GGA-PBE gives a neutral Li interstitial in w-BN (P63mc) (under +1.5% of biaxial strain in the (0001) plane, 48-atom cell) a largest shift of a host atom of 0.115 Å.
GGA-PBE gives the (110) surface of HfTiO4 (I41md) (4.7 Å film) an ionization energy of 7.83 eV.
r²SCAN predicts that α-Zr (P63/mmc) has a density of states within about 0.2 eV of the Fermi level of 0.829 states/eV per atom and a mean Fermi velocity of 3.419 10⁵ m/s.
rVV10 gives a (110) film of LiZnN (about 10 Å thick) an electron affinity of 3.53 eV.
Measurements on Si0.5Ge0.5 (alloy, amorphous) find an optical gap of 1.45 eV (film, hydrogenated a-Si,Ge:H, about 50 at.% Ge, glow discharge, Tauc plot). PBE0@PBE gives zinc-blende Si0.5Ge0.5 (F-43m) a calculated band gap of 1.75 eV.
GGA-PBEsol gives the point defect Nb_Hf in a sheet of Hf1 Se1 Te1 (Nb doping level: 14.3%) (remark: doubtful) a work function of 4.88 eV.
rSCAN gives a (110)-oriented surface of aluminium antimonide (AlSb) (15.4 Å slab) (remark: doubtful: it includes the strain energy of another functional's geometry) a surface energy of 0.64 J/m2.
PBE+D3(BJ) gives a two-dimensional crystal of ordered InSe0.75S0.25 (C2/m) (1-layer) a cleavage energy of 0.29 J/m2.
GGA-PBEsol predicts that C2 Hf1 Ta1 (P4/mmm) has a lattice constant a of 3.196 Å and a lattice constant c of 4.508 Å.
GGA-PBEsol predicts that the neutral point defect V_Ni in Al1 Co1 Ni1 (P3m1) (supercell size: 27 atoms) has a density of states within about 0.4 eV of the Fermi level of 1.025 states/eV per atom, a spin polarisation near the Fermi level of -34.14 % and a largest spin moment on one atom of 1.215 μB.
r²SCAN predicts that the neutral point defect V_Nb in C2 Nb1 Ti1 (R-3m) (28 atoms per supercell, pure elements as reference) has a formation energy of 6.20 eV.
PET-OMAD-S (machine-learned potential) predicts that Ba4ICl7 (Pm) has a transverse speed of sound in a polycrystal of 1.661 km/s and an elastic Debye temperature of 179.3 K.